| Formula | Space group | Functional | Gravimetric heat capacity at constant volume (298 K) [J/(g K)] |
|---|---|---|---|
| CdZn4Se4S | Imm2 | r2SCAN | 0.326 |
| triclinic FeSn(BO3)2 | P-1, #2 | r²SCAN+U | 0.533 |
| monoclinic terbium oxyhydroxide | - | r2SCAN | 0.372 |
| Li3PS4 | Pmn21 | r2SCAN | 0.921 |
| MoO2F2 | Cmcm | r²SCAN+rVV10 | 0.559 |
| Ho(CH3ON)2(HCO2)3 | C2 | r2SCAN | 0.770 |
| BaAg2SnS4 | I222 | r2SCAN | 0.311 |
| Ba3Te2S | P-3m1 | r²SCAN+rVV10 | 0.210 |
| Zn2Ge3O8 | P4332 | r2SCAN | 0.487 |